Computed values

crystal, symmetry, system, theory, remark, result
moganite (SiO2), C2/c, "(001) surface, ending in O over Si", r²SCAN, -, outer atoms move out from slab middle (O) -0.09 Å
wurtzite gallium nitride, -, N_i-As_N associate, r²SCAN, As_N–N_i(-1) is lower with its parts further apart, binding energy (positive if they attract) (As_N(0) + N_i(-1) → As_N–N_i(-1)) -0.36 eV
tetragonal silver zinc tin sulfide, "I-42m, #121", "Sr_Ag, at the defect's most favorable μ limit", r2SCAN with HSE06 band edges, -, formation energy with Fermi level at valence band top (charge +1) 0.45 eV; formation energy with Fermi level at valence band top (charge 0) 1.76 eV; formation energy with Fermi level at valence band top (charge -1) 3.14 eV
orthorhombic ordered Mg0.5Zn0.5Se, "Pna2_1, #33", "Va_Se, 4a position with (x, y, z) = (0.09, 0.13, 0.38)", DD-RSH-CAM, -, transition level above valence band (+2/0) 2.25 eV; transition level below conduction band (+2/0) 1.66 eV; transition level above valence band (0/-1) 3.61 eV; transition level below conduction band (0/-1) 0.31 eV; transition level above valence band (-1/-2) 3.72 eV; transition level below conduction band (-1/-2) 0.19 eV
ferroelectric orthorhombic hafnium oxide, -, Rh_Hf, r2SCAN with HSE06 band edges, further charges may be stable, transition level above valence band (+2/+1) 0.67 eV; transition level below conduction band (+2/+1) 5.41 eV; transition level above valence band (+1/0) 1.26 eV; transition level below conduction band (+1/0) 4.82 eV; transition level above valence band (0/-1) 2.04 eV; transition level below conduction band (0/-1) 4.05 eV
cubic WSnCu6Se8(110) slab, "F-43m, #216", "terminated by a half-occupied layer of Cu4Se4, with Cu2SnWSe4 beneath", r²SCAN, -, outer atoms move out from slab middle (Cu) -0.48 Å
monoclinic ZnMg2Te3(33-1) slab, "Cc, #9", "ZnMg2Te3-terminated, with ZnMg2Te3 beneath, from the bulk band edges", r2SCAN+rVV10, -, ionization energy 5.86 eV
hexagonal Mg2Ba, "P6_3/mmc, #194", "neutral Va_Ba, Ba-rich growth conditions", r²SCAN, -, formation energy 1.57 eV
monoclinic Zr2HfC3(010) slab, "C2/m, #12", "HfZrC2-terminated, with Zr2C2 beneath", r²SCAN, -, tensile surface stress averaged over directions 1.2 N/m
Mg5CdS6, C2/m, Cd vacancy, r2SCAN with HSE06 band edges, further charges may be stable, transition level above valence band (+4/+2) 0.09 eV; transition level below conduction band (+4/+2) 2.98 eV; transition level above valence band (+2/-2) 0.58 eV; transition level below conduction band (+2/-2) 2.48 eV
orthorhombic CuBSe2, "Pna2_1, #33", Cr_Cu, r2SCAN with HSE06 band edges, further charges may be stable, emission width at 300 K (electron capture at charge +1) 0.20 eV
AuSb2F12, P-1, "(100) surface, ending in F over 2 F", r2SCAN+rVV10, -, tensile surface stress averaged over directions 0.1 N/m
sodalite-type Mg4P6N12S, -, Si_N, r2SCAN with HSE06 band edges, -, transition level above valence band (0/-1) 4.07 eV; transition level below conduction band (0/-1) 2.29 eV
orthorhombic indium titanate, "Pnma, #62", "Va_In, Wyckoff 4c, x = 0.1, y = 0.25, z = 0.08, in the chemical potential limit that most favors the defect", r2SCAN with HSE06 band edges, further charges may be stable, formation energy with Fermi level at valence band top (charge +3) 1.55 eV; formation energy with Fermi level at valence band top (charge +2) 2.24 eV; formation energy with Fermi level at valence band top (charge +1) 3.61 eV; formation energy with Fermi level at valence band top (charge 0) 5.32 eV; formation energy with Fermi level at valence band top (charge -1) 6.49 eV; formation energy with Fermi level at valence band top (charge -3) 10.12 eV
monoclinic PtNi3Si4, "P2_1/m, #11", dilute solid solution of gallium, r²SCAN, it replaces Si, heat of solution at saturation 0.23 eV; change of volume 1.6 Å³ per solute atom
bixbyite In2O3, Ia-3, Si on In's site next to a vacancy of In, r²SCAN, -, binding energy (positive if they attract) (Si_In(+1) + v_In(-3) → Si_In–v_In(-2)) 1.60 eV